DFT results

Q: What does r²SCAN+U give for monoclinic MnPO4 [C2/c] (absolute temperature 300 K)?
A: The median speed (heat carriers along the best direction) is 3.5 km/s and the median lifetime (heat carriers along the best direction) is 7.9 ps.